crystal  space group  system  theory  N(E) within ~0.2 eV of EF [states/eV per atom]
NbWMo  -  (010) film, about 9 Å thick (on the ordered crystal's own axes), with Ta for the outermost Mo  PBEsol+SOC  0.859
(100) orthorhombic Ag3Sn surface  -  film 7.2 angstroms in thickness  DFT-LDA  0.299
scandium gold germanide ScAuGe  P4/nmm, No. 129  (100) facet, film 9.5 angstroms in thickness  DFT (PBEsol)  0.394
zirconium titanium silicide ZrTiSi4  Amm2, No. 38  -  DFT-LDA  0.238
lautite (CuAsS)  -  (001) facet, film 5.4 angstroms in thickness  DFT (PBEsol)  0.303
CuPt-ordered In2AsSb  -  -  r2SCAN+D3(BJ)  0.027
hafnium zirconium carbide Hf4ZrC5  C2/m, No. 12  (110) facet, film 12.3 angstroms in thickness  DFT (PBEsol)  0.195
titanium monosilicide (TiSi)  -  (100) film, thickness of about 10 Å, with substitution of the outermost Si by C  vdW-DF2  0.513